Calculated properties

When a surface Ta atom (bonded to 5 O, and to O of the adsorbate; 3.8 Å below the adsorbate-free surface's top heavy atom) beside intact adsorbed MeOH on amorphous Ta2O5 with 4.7 OH per nm² (coverage 0.79 per nm²) is calculated with r2SCAN+rVV10 (remark: one small patch, and a learned potential made the glass; the surface is metastable, as it has a lower form), the shortest bond length Ta-O is 1.86 Å, the longest bond length Ta-O is 2.00 Å and the bond length Ta-O (to the adsorbate) is 2.32 Å.